{"compound": "gaseous Ru(dmbd)(CO)2⁻", "system": "doublet, anion of: dicarbonyl(2,3-dimethylbutadiene)ruthenium", "method": "ωB97X-D3(BJ)", "zero-point vibrational energy (ZPVE) [eV]": 4.341}
{"compound": "5-layer stack of GaSe in AbbA BccB CaaC AbbA BccB stacking", "system": "atomic planes listed from the bottom, A/B/C for anions and a/b/c for cations", "method": "rev-vdW-DF2", "remark": "not checked against measurements", "theoretical E_gap [eV]": 0.9}
{"compound": "monoclinic ZrO2", "system": "V_Zr–Sn_Zr pair, minimum-energy geometry along the jump path", "method": "PBEsol", "remark": "a rival form or path lies close; not checked against measurements", "relaxation volume ΔV_rel of the -4 charge state, Fermi energy at the valence band edge [Å³]": 12.6, "relaxation volume (charge state -4, electron reservoir at the CBM) [Å³]": 8.8}
{"compound": "W substituting for Ga, with H added, near the a-Al2O3/a-InGaZnO4 interface", "system": "within non-crystalline InGaZnO4, 0.5 Å from interface no. 1", "method": "HSE06", "remark": "one site in one model; a metastable level; the glass itself may hold the carrier; the passivant doesn't stay bonded at the defect; includes a wider rearrangement of the stack; this method missed its lab check", "thermodynamic charge-state transition energy (+3/+2) measured from the valence band top of amorphous InGaZnO4 [eV]": 2.34}
{"compound": "amorphous SiO2 with 4.1 OH per nm²", "system": "reaction O-[C4H12NSi]* + HfCp2Cl2 → O-Hf(C5H5)2Cl* + [C4H12NSi]Cl (HfCp2Cl2 = dichlorobis(cyclopentadienyl)hafnium) at a full inhibitor layer of bis(dimethylamino)dimethylsilane (bound by SiMe2(NMe2)2 + H* → SiC4H12N* + C2H7N; 2.1 per nm²), less one molecule per cell,, 1.45 nm² cell", "method": "HSE06-D3(BJ)//r2SCAN+rVV10", "remark": "not checked against measurements; one patch of a glass that a learned potential made; the reference layer relaxed to a lower form; the slab has a lower form", "reaction energy from the separated reactants to the adsorbed products [eV]": -0.07, "reaction energy between isolated reactants and isolated products [eV]": 0.19}
{"compound": "amorphous multicomponent oxide with In, Ga and Zn cations in a mole ratio of 2:1:2", "system": "O atom (bonded to 4 In; 3.59 Å from the defect) at interstitial H (charge -1; as a hydroxyl; nearest metals Zn at 2.3 Å, Zn at 2.4 Å, In at 2.5 Å, In at 2.7 Å and In at 3.3 Å)", "method": "HSE06 on r2SCAN geometries", "remark": "such values missed their lab check; a learned potential made the glass; metals trap two of the electrons, and in HSE06 such forms are almost never as stable as charge +1; includes a lasting rearrangement of the glass", "¹⁷O quadrupole coupling constant (C_Q) [MHz]": 2.44}
{"compound": "cubic AuAl2", "space_group": "Fm-3m, no. 225", "system": "migration of the H interstitial", "method": "PBEsol on rescaled r2SCAN geometries", "remark": "not checked against measurements", "3D migration energy barrier Em without zero-point correction [eV]": 0.10, "energy barrier to diffusion in 3D with zero-point vibrational energy from r2SCAN [eV]": 0.05}
{"compound": "the gas-phase ligand exchange Ga(CH3)3 + SiH2I2 → Ga(CH3)2I + SiH2ICH3", "method": "ωB97M-V//ωB97X-D3(BJ)", "remark": "not checked against measurements", "enthalpy of activation at 298 K (singlet pathway, from separated reactants) [kJ mol⁻¹]": 87.2}
{"compound": "beta-SiC", "system": "Mg_Si defect, defect charge -2, concentration 1e20 cm⁻³, carrier-phonon scattering not included", "method": "r2SCAN + T-matrix and Boltzmann transport", "remark": "this method missed its lab check on dopants that give free carriers; the defect's scattering is probably a little low; may not be converged in the phonon mesh", "lattice thermal conductivity reduction at room temperature [%]": 33, "increase in inverse thermal conductivity at room temperature [m K/kW]": 0.96}
{"compound": "polar orthorhombic (Pca21) ZrO2 with Ca on 3.12% of the cation sites and compensating vacancies on 1.56% of the O sites", "system": "(111) film at 0% biaxial strain, one quasi-random Zr31CaO63 cell, uniform polarization reversal through the tetragonal structure", "method": "LDA", "remark": "the same calculation in r2SCAN+rVV10 missed its lab check; real films switch at far lower fields", "forward-switching intrinsic Ec, from the steepest gradient of the energy–polarization path [MV/cm]": 7.2, "ideal coercive field from the steepest point of the switching energy profile, backward [MV/cm]": 6.9}
{"compound": "interstitial H near the interface of amorphous Al2O3 on amorphous InGa3Zn2O8", "system": "2.6 Å into the amorphous Al2O3 from interface 1, bonded to 1 O at charge +1, bonded to 1 Al at charge -1", "method": "TASK", "remark": "one site in one model; a metastable level in HSE06; the same calculation in HSE06 missed its lab check", "thermodynamic charge-state transition energy (0/-1) measured from the valence band top of amorphous InGa3Zn2O8 [eV]": 1.35}
{"compound": "strontium- and titanium-codoped wurtzite GaN, with 8.33% and 8.33% of cation sites occupied, respectively", "system": "relaxed lattice parameters and positions (zero stress), one Ga40Sr4Ti4N48 SQS, no configurational averaging", "method": "HSE06", "remark": "not checked against measurements", "longitudinal wave velocity along the c axis at constant electric displacement [km s⁻¹]": 7.41}